First-principles data

RhAl3 [Pnma, no. 62]; PBEsol; density of states within about 0.4 eV of the Fermi energy 0.286 states/eV per atom
In7As2Sb5 [C2/m, no. 12], Ge at the As position (Ge_As), sublattice concentration 1/6; HSE06; density of states within about 0.4 eV of the Fermi energy 0.454 states/eV per atom